Relaxed structures from a DFT study of interstitial O near the interface of amorphous La2O3 on amorphous SiO2

They can include metastable forms and reference structures, such as a clean host or a free molecule. Learned potentials proposed many of the starting structures, and made any amorphous part.

A periodic cell (La36O125Si35, charge -1, net moment 1 μB), relaxed in HSE06:
196
Lattice="11 0 0 0 11 0 0 0 26.0342" pbc="T T T"
O 1.373 5.562 0.002
Si 1.374 3.984 0.091
La 4.959 10.505 0.162
O 5.685 8.172 0.261
O 1.004 8.29 0.333
La 1.374 0.978 0.442
O 7.447 10.857 0.616
O 10.01 0.49 0.807
La 8.747 3.111 0.807
O 0.12 3.326 0.86
O 2.724 3.421 0.867
La 10.35 6.588 1.003
O 3.055 10.628 1.111
La 2.841 7.131 1.438
O 6.114 3.353 1.537
O 8.815 5.004 2.274
O 9.477 8.29 2.518
O 5.43 10.713 2.478
La 7.262 9.091 2.605
O 0.901 6.396 2.706
La 6.465 5.403 2.792
O 1.32 1.104 2.876
O 8.607 2.116 2.852
O 4.085 5.718 2.923
La 10.166 0.164 3.244
O 3.216 8.462 3.267
La 6.377 1.674 3.426
La 2.669 3.915 3.4
La 3.112 10.728 3.51
O 6.455 7.494 4.037
O 4.04 2.293 4.182
La 9.446 3.932 4.372
La 10.884 7.63 4.385
O 6.86 4.053 4.489
O 8.111 10.178 4.454
O 0.599 9.908 4.678
La 4.06 7.196 4.934
O 10.149 1.69 4.99
O 0.88 3.912 4.956
O 3.629 4.953 5.618
O 9.358 6.074 5.626
O 6.558 1.473 5.737
La 1.293 1.649 5.803
O 1.768 7.399 5.947
La 7.622 8.289 6.148
O 3.051 10.814 6.059
La 5.312 3.399 6.168
La 8.653 0.733 6.45
O 5.336 8.081 6.813
La 1.615 5.229 6.858
La 1.226 9.482 6.946
O 9.876 8.868 6.968
O 8.862 3.021 7.532
O 0.011 0.638 7.571
O 7.325 10.209 7.646
La 4.925 10.492 7.575
O 1.748 2.937 7.674
La 8.773 5.497 7.924
O 6.259 4.717 8.05
O 5.038 1.871 8.26
O 10.975 5.301 8.596
O 7.791 7.492 8.627
O 2.988 9.342 8.624
O 3.054 5.446 8.899
La 5.16 6.732 8.852
La 10.725 2.603 9.008
La 7.117 2.704 9.14
La 9.14 9.392 9.112
La 3.309 2.981 9.363
O 4.941 9.18 9.754
O 8.978 1.215 9.935
O 8.493 4.363 10.139
La 1.228 6.022 10.456
O 0.045 8.514 10.51
O 1.225 3.625 10.655
O 2.596 1.127 10.773
La 2.753 9.733 10.924
O 6.031 6.547 11.167
O 3.039 7.335 11.425
O 8.385 9.736 11.424
O 6.509 2.297 11.492
O 4.158 3.734 11.553
La 6.307 8.771 11.681
La 8.592 1.104 12.105
La 7.996 5.273 12.057
Si 5.409 3.083 12.376
La 2.009 2.518 12.468
O 4.754 10.415 12.454
O 10.666 6.21 12.624
La 10.23 8.696 12.629
La 4.23 6.031 12.785
O 0.017 1.469 13.008
O 1.465 9.737 13.062
O 8.809 3.319 13.221
O 6.04 4.342 13.151
O 1.909 4.938 13.232
O 4.627 1.991 13.347
O 8.156 7.556 13.337
Si 4.699 0.397 13.707
Si 0.547 5.565 13.823
O 5.674 7.685 13.896
O 9.493 10.688 13.948
Si 10.574 0.78 14.414
O 3.28 0.198 14.479
Si 1.99 10.2 14.498
O 6.04 0.234 14.629
Si 7.128 7.712 14.585
Si 9.409 3.462 14.696
O 10.673 4.496 14.69
O 0.938 6.787 14.893
O 0.821 0.084 15.226
O 9.918 2.024 15.279
O 2.466 8.882 15.326
O 3.511 6.355 15.408
O 7.376 9.104 15.407
O 8.233 4.046 15.678
O 7.432 6.556 15.69
Si 2.202 7.35 15.714
Si 6.72 10.482 15.897
O 5.63 4.773 16.191
Si 7.237 5.114 16.359
O 7.823 0.428 16.621
Si 4.229 5.446 16.599
O 3.114 4.342 16.989
O 5.537 10.205 16.964
O 2.074 7.35 17.332
O 0.99 2.904 17.736
O 4.476 6.463 17.833
Si 8.3 1.159 17.976
O 7.602 5.152 17.953
O 9.906 1.349 18.094
O 7.582 2.594 18.191
Si 2.387 3.558 18.199
Si 3.316 7.466 18.381
O 3.895 8.946 18.526
Si 5.197 9.884 18.497
O 3.419 2.399 18.631
Si 10.764 2.561 18.74
O 9.779 3.844 18.882
Si 8.159 3.948 18.882
O 6.481 9.146 19.197
O 4.837 0.254 19.28
O 7.861 0.314 19.26
O 1.965 4.546 19.422
Si 3.792 1.355 19.802
O 2.83 6.973 19.811
Si 7.618 9.951 20.042
O 0.366 2.194 20.204
O 2.46 0.604 20.317
O 9.064 9.246 20.264
O 7.684 4.09 20.419
Si 2.519 5.575 20.538
O 4.453 2.243 20.985
O 3.889 4.897 21.047
Si 1.117 1.069 21.107
O 0.34 8.247 21.225
O 0.086 10.842 21.179
Si 10.281 9.46 21.342
O 6.923 10.316 21.441
Si 4.439 3.614 21.841
O 1.523 5.986 21.756
Si 7.495 3.871 22.006
O 2.884 8.16 22.226
O 5.914 3.95 22.348
Si 1.368 7.543 22.267
O 1.624 1.657 22.527
O 8.017 2.411 22.505
O 8.2 5.039 22.846
O 9.572 9.498 22.774
Si 6.327 10.193 22.905
O 4.78 9.76 22.999
O 3.522 3.427 23.155
Si 3.894 8.469 23.433
O 6.368 0.631 23.641
O 7.185 9.12 23.747
Si 2.471 2.312 23.76
O 4.91 7.283 23.811
O 0.872 7.842 23.767
Si 7.562 1.724 23.918
Si 8.765 8.785 23.949
O 8.993 7.211 23.956
Si 8.328 5.766 24.292
O 8.799 0.913 24.589
O 1.403 3.144 24.665
O 0.981 10.426 24.736
O 3.374 1.453 24.775
O 3.078 8.807 24.799
O 7.007 2.801 24.944
Si 1.376 8.921 24.949
O 6.873 6.059 24.974
Si 5.521 6.91 25.296
O 9.217 5.039 25.373
O 9.207 9.373 25.379
La 4.861 3.564 25.757
Si 8.864 10.892 25.901
O 4.551 5.842 26.009

A periodic cell (La36O125Si35, charge -1, net moment 1 μB), relaxed in HSE06:
196
Lattice="11 0 0 0 11 0 0 0 26.0342" pbc="T T T"
Si 1.358 3.859 0.085
La 4.922 10.388 0.139
O 5.689 8.05 0.262
O 1.02 8.135 0.356
La 1.317 0.85 0.468
O 7.407 10.764 0.585
La 8.706 2.96 0.796
O 9.969 0.361 0.853
O 0.102 3.229 0.88
O 2.713 3.337 0.876
La 10.339 6.416 0.932
O 3.038 10.523 1.123
La 2.836 6.875 1.408
O 6.17 3.221 1.567
O 8.82 4.913 2.201
O 9.512 8.186 2.53
La 7.274 8.914 2.483
O 5.408 10.494 2.465
O 0.922 6.039 2.603
O 1.272 0.884 2.863
O 8.659 2 2.858
La 6.543 5.223 2.866
O 4.161 5.593 2.924
O 2.875 8.241 3.32
La 10.104 0.025 3.351
La 2.766 3.668 3.417
La 6.407 1.422 3.503
La 3.091 10.61 3.473
O 4.114 2.001 3.958
O 6.456 7.407 4.05
La 9.743 3.81 4.203
La 0.209 7.527 4.213
O 7.901 10.232 4.312
O 7.068 3.93 4.588
La 4.053 7.074 4.905
O 0.449 9.755 4.856
O 1.06 3.492 4.97
O 10.094 1.583 5.121
O 3.636 4.809 5.589
O 10.076 5.719 5.584
O 6.266 1.305 5.869
O 1.862 7.246 5.932
La 1.141 1.358 6.141
La 7.357 8.61 6.085
O 3.056 10.646 6.08
La 5.451 3.546 6.255
La 8.481 1.082 6.621
La 1.476 5.065 6.763
O 5.209 8.265 6.803
La 1.44 9.23 7.142
O 8.704 3.162 7.624
La 4.993 10.797 7.619
O 10.565 10.985 7.61
La 8.82 5.661 7.66
O 8.861 7.96 7.711
O 7.376 10.338 7.707
O 1.283 2.862 7.851
O 6.382 5.013 7.908
O 2.644 0.154 8.259
O 5.089 2.183 8.3
O 10.923 5.394 8.582
O 2.985 5.281 8.829
O 2.377 8.113 8.873
La 4.583 7.007 8.96
La 9.308 9.806 9.162
La 6.996 3.149 9.309
La 3.084 2.843 9.373
La 10.499 3.107 9.413
O 4.926 9.364 9.739
O 8.871 1.443 10.015
O 8.612 4.643 10.153
La 1.292 6.351 10.262
O 0.062 8.777 10.545
La 2.715 9.813 10.697
O 1.204 3.801 10.789
O 2.539 1.203 10.939
O 6.142 6.674 11.061
O 3.268 7.376 11.326
O 8.384 9.852 11.4
O 4.147 3.787 11.513
O 6.486 2.387 11.552
La 6.245 8.905 11.619
La 8 5.469 12.126
La 8.473 1.167 12.174
Si 5.37 3.183 12.395
O 4.796 10.569 12.444
La 1.996 2.656 12.582
O 10.797 6.383 12.605
La 10.265 8.826 12.654
La 4.244 6.102 12.82
O 10.978 1.541 12.957
O 1.575 9.753 13.016
O 6.021 4.463 13.13
O 8.796 3.429 13.195
O 4.613 2.123 13.414
O 2.003 5.05 13.352
O 8.228 7.618 13.387
Si 4.715 0.512 13.714
Si 0.607 5.693 13.826
O 5.715 7.725 13.871
O 9.481 10.769 13.978
Si 10.58 0.866 14.38
O 3.319 0.262 14.504
Si 2.04 10.255 14.457
O 6.07 0.355 14.636
O 10.683 4.6 14.62
Si 7.15 7.781 14.59
Si 9.427 3.561 14.66
O 0.948 6.875 14.956
O 0.85 0.16 15.142
O 9.945 2.125 15.247
O 2.477 8.964 15.358
O 7.366 9.181 15.394
O 3.539 6.439 15.451
O 8.262 4.14 15.661
O 7.426 6.638 15.723
Si 2.224 7.433 15.757
Si 6.705 10.548 15.893
O 5.652 4.823 16.196
Si 7.256 5.181 16.368
Si 4.244 5.482 16.61
O 7.816 0.433 16.676
O 5.486 10.248 16.918
O 3.133 4.359 16.971
O 2.102 7.411 17.377
O 1.01 2.908 17.74
O 4.489 6.457 17.877
Si 8.317 1.174 18.01
O 7.63 5.178 17.965
O 9.925 1.36 18.092
O 7.601 2.614 18.177
Si 2.416 3.562 18.179
Si 3.344 7.474 18.426
Si 5.221 9.906 18.462
O 3.448 2.401 18.609
O 3.944 8.945 18.578
Si 10.786 2.565 18.748
O 9.799 3.847 18.901
Si 8.177 3.958 18.88
O 6.554 9.187 19.083
O 4.874 0.266 19.269
O 7.909 0.366 19.337
O 2.003 4.539 19.412
Si 3.8 1.344 19.777
O 2.861 6.958 19.85
Si 7.646 9.948 20.016
O 0.383 2.174 20.213
O 9.086 9.233 20.245
O 2.463 0.575 20.257
O 7.679 4.052 20.413
Si 2.534 5.55 20.552
O 4.423 2.212 20.992
Si 1.138 1.026 21.085
O 3.878 4.862 21.111
O 0.349 8.209 21.231
O 0.099 10.805 21.177
Si 10.293 9.424 21.336
O 6.886 10.19 21.41
O 1.505 5.936 21.749
Si 4.429 3.562 21.877
Si 7.494 3.805 21.995
O 2.877 8.099 22.246
Si 1.36 7.484 22.274
O 5.918 3.879 22.355
O 1.672 1.56 22.517
O 8.027 2.347 22.498
O 8.207 4.979 22.819
O 9.577 9.43 22.769
Si 6.336 10.086 22.892
O 4.786 9.675 23.044
O 3.535 3.339 23.204
Si 3.897 8.376 23.449
O 6.406 0.529 23.611
O 7.197 9 23.714
Si 2.494 2.192 23.778
O 4.913 7.185 23.806
O 0.866 7.75 23.78
Si 7.572 1.642 23.903
Si 8.778 8.691 23.937
O 9.036 7.119 23.976
Si 8.346 5.673 24.274
O 8.809 0.852 24.612
O 1.389 2.969 24.689
O 3.401 1.331 24.79
O 3.083 8.696 24.824
O 0.97 10.299 24.781
O 6.987 2.704 24.928
O 6.902 5.982 24.963
Si 1.38 8.796 24.983
O 9.222 4.9 25.334
Si 5.533 6.796 25.282
O 9.187 9.286 25.374
La 4.871 3.425 25.806
O 1.357 5.429 25.935
Si 8.843 10.8 25.905
O 4.567 5.708 25.969

A periodic cell (La36O125Si35, charge -2), relaxed in HSE06:
196
Lattice="11 0 0 0 11 0 0 0 26.0342" pbc="T T T"
Si 1.366 3.996 0.083
O 5.665 8.176 0.241
La 4.94 10.513 0.17
O 0.997 8.304 0.32
La 1.364 0.99 0.448
O 7.44 10.856 0.609
O 10.005 0.497 0.791
La 8.733 3.14 0.812
O 0.109 3.334 0.839
O 2.713 3.428 0.857
La 10.336 6.607 1.018
O 3.028 10.613 1.091
La 2.833 7.14 1.439
O 6.123 3.38 1.532
O 8.811 5.024 2.27
O 9.436 8.285 2.509
O 5.408 10.733 2.454
La 7.233 9.102 2.612
O 0.889 6.425 2.702
O 8.605 2.146 2.832
La 6.463 5.431 2.815
O 1.322 1.135 2.851
O 4.076 5.722 2.897
La 10.149 0.176 3.236
O 3.227 8.466 3.252
La 6.388 1.675 3.44
La 2.676 3.913 3.409
La 3.089 10.731 3.517
O 6.415 7.521 4.067
O 4.056 2.293 4.173
La 9.435 3.924 4.386
La 10.859 7.643 4.398
O 8.062 10.244 4.398
O 6.85 4.106 4.496
O 0.568 9.909 4.597
O 0.875 3.911 4.947
La 4.018 7.205 4.948
O 10.137 1.695 4.975
O 3.612 4.946 5.58
O 9.376 6.055 5.631
O 6.644 1.578 5.705
La 1.288 1.66 5.798
O 1.736 7.401 5.948
O 3.039 10.798 5.993
La 5.303 3.398 6.18
La 7.532 8.325 6.18
La 8.667 0.706 6.466
La 1.613 5.227 6.861
O 5.23 8.085 6.859
O 9.771 8.957 6.94
La 1.177 9.519 6.961
O 10.987 0.692 7.521
O 8.86 3.016 7.523
O 7.245 10.211 7.625
O 1.762 2.937 7.668
La 4.783 10.413 7.697
La 8.754 5.456 7.898
O 6.265 4.682 8.064
O 5.024 1.863 8.25
O 7.733 7.455 8.542
O 10.959 5.234 8.573
O 2.699 9.703 8.652
O 3.04 5.451 8.881
La 5.19 6.744 8.927
La 10.721 2.622 8.997
La 7.108 2.667 9.129
La 9.052 9.338 9.117
La 3.317 2.993 9.371
O 8.975 1.19 9.908
O 5.127 9.09 9.865
O 8.513 4.324 10.137
La 1.188 6.018 10.444
O 10.823 8.262 10.468
O 1.226 3.613 10.666
O 2.711 1.174 10.83
La 2.931 9.74 10.844
O 6.082 6.501 11.201
O 3.044 7.288 11.38
O 8.432 9.749 11.445
O 6.527 2.306 11.503
O 4.188 3.754 11.567
La 6.353 8.771 11.729
La 8.615 1.095 12.085
La 8.022 5.248 12.053
Si 5.433 3.094 12.391
La 2.032 2.507 12.48
O 4.846 10.452 12.469
La 10.239 8.652 12.611
O 10.683 6.161 12.651
La 4.247 6.022 12.767
O 0.021 1.454 13.001
O 1.484 9.718 12.996
O 8.827 3.303 13.244
O 6.068 4.341 13.18
O 1.938 4.911 13.282
O 4.652 2.015 13.378
O 8.194 7.529 13.383
Si 4.726 0.42 13.718
Si 0.568 5.533 13.851
O 5.692 7.635 13.944
O 9.486 10.677 13.948
O 3.284 0.193 14.44
Si 10.579 0.757 14.402
Si 2.003 10.179 14.432
Si 7.149 7.687 14.612
O 6.039 0.259 14.681
Si 9.43 3.438 14.716
O 10.694 4.471 14.731
O 0.946 6.768 14.915
O 0.834 0.044 15.189
O 9.943 1.998 15.292
O 2.492 8.866 15.27
O 3.526 6.346 15.415
O 7.376 9.096 15.42
O 8.252 4.022 15.705
O 7.468 6.551 15.737
Si 2.221 7.348 15.699
Si 6.729 10.473 15.913
O 5.65 4.767 16.212
Si 7.259 5.101 16.374
O 7.842 0.407 16.641
Si 4.247 5.446 16.603
O 3.133 4.343 17.005
O 5.549 10.195 16.986
O 2.093 7.382 17.32
O 1.005 2.894 17.739
O 4.486 6.468 17.838
Si 8.318 1.148 17.985
O 7.617 5.141 17.972
O 9.924 1.337 18.107
O 7.6 2.583 18.2
Si 2.401 3.551 18.203
Si 3.323 7.471 18.379
Si 5.21 9.879 18.516
O 3.431 2.388 18.633
O 3.906 8.946 18.557
Si 10.781 2.552 18.745
O 9.796 3.833 18.892
Si 8.175 3.936 18.892
O 6.494 9.139 19.213
O 4.856 0.252 19.298
O 7.875 0.313 19.275
O 1.97 4.529 19.431
Si 3.806 1.351 19.81
O 2.817 6.965 19.798
Si 7.63 9.949 20.051
O 0.382 2.186 20.209
O 2.476 0.597 20.324
O 9.074 9.241 20.263
O 7.697 4.081 20.424
Si 2.522 5.572 20.537
O 4.462 2.249 20.986
O 3.9 4.905 21.043
Si 1.132 1.062 21.113
O 0.334 8.236 21.222
O 0.102 10.832 21.177
Si 10.286 9.457 21.345
O 6.937 10.321 21.447
Si 4.444 3.621 21.842
O 1.526 5.981 21.755
Si 7.499 3.87 22.011
O 2.879 8.163 22.207
O 5.918 3.959 22.345
Si 1.367 7.539 22.264
O 1.633 1.654 22.529
O 8.015 2.408 22.504
O 8.207 5.038 22.843
O 9.569 9.512 22.771
Si 6.32 10.205 22.904
O 4.774 9.768 22.966
O 3.519 3.435 23.146
Si 3.889 8.48 23.414
O 6.348 0.646 23.63
O 7.178 9.138 23.749
Si 2.474 2.32 23.763
O 4.909 7.296 23.783
O 0.871 7.846 23.76
Si 7.552 1.726 23.919
O 8.979 7.223 23.921
Si 8.758 8.797 23.945
Si 8.322 5.781 24.284
O 8.783 0.898 24.573
O 1.401 3.157 24.652
O 0.976 10.436 24.713
O 3.379 1.463 24.775
O 3.074 8.819 24.776
O 7.003 2.808 24.937
Si 1.372 8.935 24.94
O 6.862 6.073 24.953
Si 5.505 6.917 25.275
O 9.213 5.067 25.367
O 9.204 9.372 25.376
La 4.857 3.573 25.78
Si 8.855 10.893 25.897
O 1.363 5.572 26.028
O 4.526 5.849 25.967

A periodic cell (La36O125Si35, charge -2), relaxed in HSE06:
196
Lattice="11 0 0 0 11 0 0 0 26.0342" pbc="T T T"
Si 1.332 3.884 0.075
La 4.906 10.393 0.145
O 5.66 8.052 0.238
O 0.997 8.161 0.341
La 1.306 0.869 0.47
O 7.395 10.777 0.574
O 9.957 0.379 0.835
La 8.687 2.988 0.808
O 0.08 3.24 0.861
O 2.689 3.361 0.861
La 10.313 6.456 0.974
O 3.013 10.518 1.081
La 2.809 6.89 1.398
O 6.165 3.252 1.556
O 8.802 4.94 2.206
O 9.51 8.237 2.538
La 7.265 8.941 2.504
O 5.391 10.503 2.45
O 0.891 6.056 2.614
O 1.246 0.917 2.843
O 8.639 2.021 2.85
La 6.526 5.25 2.887
O 4.146 5.62 2.885
La 10.084 0.032 3.338
O 2.799 8.235 3.308
La 2.757 3.7 3.412
La 6.385 1.443 3.509
La 3.065 10.607 3.484
O 4.111 2.046 3.92
O 6.429 7.429 4.038
La 9.737 3.843 4.218
La 0.25 7.575 4.261
O 7.877 10.258 4.315
O 7.068 3.977 4.601
O 0.455 9.819 4.838
La 4.027 7.111 4.904
O 1.064 3.493 4.978
O 10.08 1.6 5.109
O 3.65 4.839 5.554
O 10.055 5.732 5.578
O 6.275 1.372 5.845
O 3.151 10.581 5.891
O 1.867 7.257 5.955
La 1.127 1.342 6.064
La 7.314 8.604 6.116
La 5.449 3.579 6.28
La 8.464 1.074 6.615
La 1.533 5.049 6.804
O 5.179 8.208 6.805
La 1.622 9.325 7.193
O 8.687 3.153 7.614
La 4.897 10.807 7.573
O 10.616 10.978 7.606
La 8.834 5.645 7.666
O 8.797 7.932 7.732
O 7.37 10.338 7.676
O 1.319 2.779 7.836
O 6.389 5.025 7.931
O 5.079 2.193 8.29
O 10.941 5.345 8.572
O 2.83 10.987 8.613
O 3.002 5.203 8.802
O 2.397 8.031 8.859
La 4.613 6.938 8.975
La 9.333 9.773 9.13
La 6.993 3.135 9.316
La 3.066 2.683 9.433
La 10.513 3.079 9.392
O 5.027 9.255 9.759
O 8.868 1.437 10.002
O 8.63 4.608 10.156
La 1.319 6.354 10.246
O 10.987 8.646 10.505
La 2.858 9.878 10.662
O 1.197 3.728 10.803
O 6.194 6.611 11.098
O 2.644 1.224 11.175
O 3.309 7.284 11.289
O 8.423 9.849 11.383
O 6.497 2.386 11.561
O 4.162 3.792 11.553
La 6.305 8.86 11.614
La 8.036 5.442 12.13
La 8.482 1.144 12.159
Si 5.388 3.178 12.42
O 4.886 10.571 12.418
O 10.768 6.355 12.639
La 10.278 8.801 12.624
La 1.981 2.682 12.665
La 4.273 6.079 12.816
O 10.951 1.515 12.947
O 1.564 9.702 13.016
O 8.806 3.402 13.216
O 6.053 4.446 13.166
O 2.008 5.081 13.375
O 8.227 7.626 13.386
O 4.652 2.116 13.453
Si 4.746 0.498 13.693
Si 0.6 5.688 13.85
O 5.717 7.726 13.897
O 9.48 10.738 13.997
Si 10.579 0.84 14.374
Si 2.047 10.233 14.435
O 3.349 0.21 14.468
O 6.091 0.331 14.636
O 10.705 4.564 14.642
Si 7.159 7.774 14.595
Si 9.44 3.532 14.675
O 0.929 6.863 14.991
O 0.878 0.167 15.122
O 9.961 2.097 15.262
O 2.47 8.956 15.371
O 7.378 9.156 15.434
O 3.537 6.439 15.463
O 8.278 4.113 15.685
O 7.451 6.616 15.713
Si 2.218 7.427 15.763
Si 6.717 10.535 15.894
O 5.658 4.822 16.204
Si 7.266 5.168 16.363
Si 4.25 5.484 16.611
O 7.824 0.429 16.679
O 5.492 10.257 16.923
O 3.141 4.358 16.977
O 2.1 7.406 17.387
O 1.009 2.912 17.739
O 4.493 6.458 17.883
Si 8.318 1.176 18.008
O 7.632 5.18 17.965
O 9.926 1.359 18.101
O 7.603 2.616 18.178
Si 2.414 3.568 18.181
Si 3.346 7.476 18.425
Si 5.218 9.911 18.46
O 3.44 2.406 18.62
O 3.941 8.949 18.573
Si 10.786 2.569 18.747
O 9.8 3.85 18.902
Si 8.178 3.962 18.879
O 6.547 9.189 19.089
O 4.867 0.269 19.27
O 7.9 0.374 19.336
O 1.993 4.552 19.406
Si 3.796 1.347 19.783
O 2.867 6.966 19.852
Si 7.637 9.957 20.016
O 0.385 2.181 20.211
O 9.078 9.242 20.237
O 2.46 0.576 20.263
O 7.679 4.06 20.411
Si 2.53 5.559 20.548
O 4.424 2.214 20.995
Si 1.134 1.032 21.088
O 3.875 4.863 21.096
O 0.329 8.212 21.22
O 0.094 10.811 21.171
Si 10.281 9.433 21.332
O 6.88 10.206 21.407
O 1.5 5.947 21.743
Si 4.425 3.57 21.873
Si 7.491 3.814 21.994
O 2.855 8.124 22.225
O 5.913 3.893 22.345
Si 1.345 7.497 22.266
O 1.663 1.574 22.515
O 8.018 2.353 22.49
O 8.208 4.982 22.818
O 9.557 9.449 22.759
Si 6.315 10.113 22.885
O 4.763 9.7 23.014
O 3.522 3.359 23.192
Si 3.877 8.401 23.428
O 6.378 0.559 23.594
O 7.175 9.035 23.715
Si 2.48 2.217 23.777
O 4.9 7.212 23.77
O 0.848 7.766 23.767
Si 7.556 1.655 23.899
O 8.999 7.14 23.94
Si 8.756 8.712 23.929
Si 8.328 5.692 24.271
O 8.789 0.85 24.591
O 1.372 3.003 24.671
O 3.389 1.359 24.785
O 3.064 8.712 24.8
O 0.952 10.32 24.754
O 6.979 2.723 24.919
O 6.871 5.991 24.934
Si 1.362 8.819 24.97
O 9.202 4.942 25.343
Si 5.502 6.807 25.253
O 9.175 9.296 25.366
La 4.856 3.442 25.818
O 1.322 5.454 25.935
O 4.52 5.72 25.912
Si 8.829 10.812 25.896

A periodic cell (La36O125Si35, charge +1, net moment 1 μB), relaxed in HSE06:
196
Lattice="11 0 0 0 11 0 0 0 26.0342" pbc="T T T"
La 4.912 10.508 0.013
O 4.738 5.781 0.227
O 5.759 8.171 0.218
O 0.951 8.147 0.329
La 1.348 0.862 0.407
O 7.442 10.846 0.55
O 9.993 0.417 0.839
La 8.751 2.992 0.829
O 2.762 3.305 0.756
O 0.181 3.338 0.891
La 10.347 6.383 0.873
O 3.022 10.491 1.043
La 2.83 7.096 1.38
O 6.067 3.165 1.511
O 8.75 4.851 2.267
La 7.299 8.953 2.268
O 5.385 10.64 2.366
O 0.99 6.108 2.517
O 9.425 8.014 2.452
La 6.327 5.225 2.711
O 1.35 0.941 2.92
O 8.639 2.005 2.934
La 2.27 3.99 3.133
O 3.942 5.62 3.122
La 10.157 0.085 3.322
O 2.856 8.394 3.285
La 6.508 1.437 3.422
La 3.192 10.616 3.39
O 6.355 7.417 3.769
La 0.001 7.329 4.249
O 7.959 10.234 4.173
O 6.786 3.857 4.44
La 9.322 3.91 4.475
O 3.422 2.728 4.695
O 0.757 4.194 4.932
La 4.1 7.271 4.92
O 10.935 9.515 4.931
O 10.284 1.696 5.04
O 9.15 6.185 5.531
O 6.266 1.223 5.707
La 1.476 1.824 5.717
La 7.736 8.196 5.663
O 2.833 10.777 5.869
O 1.7 7.374 5.969
La 5.247 3.443 6.16
La 8.609 0.816 6.411
O 4.021 5.533 6.438
O 5.58 8.285 6.601
La 1.256 9.484 6.907
La 1.672 5.267 6.974
O 8.797 2.961 7.394
La 5.072 10.609 7.555
O 10.561 0.008 7.707
O 1.587 2.912 7.746
O 8.686 8.117 7.773
O 6.378 4.789 8.04
La 8.685 5.762 8.059
O 7.338 0.076 8.23
O 4.927 2.001 8.194
La 4.95 6.613 8.53
O 10.956 5.443 8.597
O 3.032 9.453 8.551
La 7.121 2.574 9.09
O 2.955 5.455 9.057
La 10.581 2.908 9.187
La 9.256 9.891 9.273
La 3.215 2.942 9.447
O 4.946 9.136 9.621
O 8.693 4.301 10.038
O 7.229 7 10.101
O 9.135 1.345 10.182
La 1.227 6.102 10.554
O 0.197 8.71 10.614
O 1.163 3.703 10.746
O 2.563 1.16 10.84
O 6.141 6.384 10.862
La 2.663 9.744 10.903
O 6.516 2.441 11.438
O 3.1 7.37 11.482
La 6.286 8.781 11.548
O 8.36 9.846 11.508
O 4.096 3.792 11.582
La 8.085 5.263 11.983
La 8.529 1.161 12.286
Si 5.403 3.179 12.345
O 4.846 10.495 12.378
La 1.995 2.543 12.564
O 10.68 6.25 12.653
La 10.221 8.761 12.706
La 4.129 6.037 12.914
O 0.017 1.525 13.074
O 6.035 4.47 13.077
O 1.478 9.762 13.104
O 8.838 3.4 13.246
O 4.691 2.054 13.331
O 1.903 4.986 13.305
O 8.156 7.496 13.281
Si 4.759 0.447 13.655
O 5.675 7.659 13.752
Si 0.535 5.624 13.886
O 9.551 10.706 14.042
O 3.334 0.229 14.412
Si 10.612 0.828 14.486
Si 7.106 7.685 14.507
Si 2.035 10.249 14.52
O 6.085 0.286 14.605
Si 9.409 3.518 14.742
O 10.666 4.56 14.755
O 0.932 6.868 14.92
O 0.901 0.176 15.26
O 9.9 2.069 15.314
O 7.342 9.097 15.291
O 3.495 6.399 15.44
O 2.491 8.941 15.378
O 8.198 4.069 15.681
O 7.35 6.564 15.661
Si 2.195 7.413 15.763
Si 6.698 10.452 15.863
O 5.583 4.768 16.177
Si 7.187 5.126 16.356
Si 4.19 5.437 16.617
O 7.788 0.331 16.683
O 5.469 10.127 16.866
O 3.059 4.335 16.954
O 2.061 7.374 17.375
O 0.959 2.874 17.725
O 7.56 5.129 17.949
O 4.443 6.42 17.871
Si 8.276 1.111 18.01
O 9.883 1.306 18.086
O 7.553 2.552 18.169
Si 2.36 3.53 18.171
Si 3.305 7.444 18.428
Si 5.198 9.855 18.428
O 3.414 2.386 18.589
O 3.909 8.912 18.571
Si 10.736 2.521 18.732
O 9.743 3.799 18.884
Si 8.122 3.909 18.86
O 6.525 9.143 19.068
O 4.856 0.244 19.191
O 7.88 0.317 19.35
O 1.956 4.508 19.407
Si 3.788 1.313 19.733
O 2.821 6.931 19.852
Si 7.612 9.893 20.013
O 2.455 0.542 20.225
O 0.354 2.136 20.19
O 9.052 9.178 20.26
O 7.629 4.035 20.398
Si 2.508 5.512 20.541
Si 1.12 0.983 21.039
O 4.427 2.172 20.957
O 3.868 4.825 21.071
O 0.085 10.761 21.142
O 0.361 8.176 21.206
Si 10.287 9.378 21.313
O 6.83 10.123 21.404
Si 4.421 3.527 21.831
O 1.509 5.902 21.764
Si 7.469 3.803 21.979
Si 1.367 7.459 22.256
O 2.897 8.057 22.273
O 5.893 3.853 22.369
O 1.656 1.514 22.477
O 8.017 2.35 22.483
O 8.173 4.987 22.812
O 9.607 9.382 22.77
Si 6.354 10.027 22.906
O 3.52 3.31 23.165
O 4.811 9.611 23.165
Si 3.885 8.314 23.504
O 6.454 0.476 23.625
Si 2.477 2.161 23.715
O 7.227 8.929 23.7
O 0.848 7.756 23.755
Si 7.6 1.63 23.884
O 4.845 7.087 23.918
Si 8.81 8.667 23.947
O 9.077 7.094 24.068
Si 8.349 5.649 24.274
O 8.873 0.873 24.565
O 1.364 2.942 24.631
O 3.384 1.302 24.741
O 0.956 10.312 24.767
O 7.013 2.672 24.934
O 3.045 8.664 24.858
O 6.914 5.971 24.99
Si 1.343 8.799 24.951
O 9.214 4.842 25.325
Si 5.586 6.831 25.363
O 9.192 9.314 25.377
La 4.907 3.49 25.669
O 1.469 5.454 25.864
Si 8.88 10.848 25.863
Si 1.411 3.882 26.015
